intermediate in the aqueous oxidation of the Ga-As bond of Ga(OH)2(H2O)-AsH2 (a cluster model of GaAs) by H2O2, 2 further explicit waters, etchant at 1 mol/L, multistep oxidation; at this point: with the bond whole and no new group other than water on the metal after the oxidant has split | B3LYP-D4/C-PCM | Ga–As(leaving group) distance: 2.533 angstrom
Al(CH₃O)I₂ adsorbate on Al₃Ta(110), Al-terminated | rev-vdW-DF2 | ΔE_ZPE upon adsorption: 0.02 eV | net charge of the adsorbed species by Bader analysis: -0.92 e | work function change upon adsorption at one adsorbate per 1.4 nm²: 0.05 eV | highest harmonic vibrational frequency of the adsorbate: 3013 cm-1
indium gallium oxide (amorphous, 1 In per 1 Ga), O atom (neighbours Ga at 1.86 Å (which has 4 O), In at 2.12 Å (5 O), In at 2.24 Å (6 O), In at 2.59 Å (6 O)), pristine structure from quench run 2 | r2SCAN ΔSCF (remark: not checked against measurements; a learned potential made the glass) | O 1s core-level shift (CLS) from the mean O binding energy in the pristine film: 0.13 eV
fully strained Al₀.₂₅Ga₀.₇₅N epilayer on GaN(0001), N atom (bonded to 3 Ga at 1.99 Å and 2 Al at 2.02 to 2.29 Å; 5.0 Å from the defect's centre; 4.0 Å into the Al0.25Ga0.75N from the interface at the N face (000-1) of GaN) at an N vacancy (charge +3; 0.9 Å into the GaN from the interface at the N face (000-1) of GaN) in a stack | PBEsol ΔSCF on HSE06 geometries (remark: atoms' shifts narrowly missed their lab check; one small model of the interface; the alloy is an ordered stand-in) | N 1s chemical shift relative to the same atom in the absence of the defect: 1.22 eV | initial-state contribution to the N 1s core-level shift relative to the same atom without the defect: 1.34 eV | ΔE_B^final(N 1s), screening term only, vs. the same atom without the defect: -0.12 eV